{"formula": "Ga4AlPAs4", "sg": "R3m", "case": "-1% biaxial strain in the (0001) plane", "xc": "GFN1-xTB (tight binding)", "cell volume per atom [Å³/atom]": 23}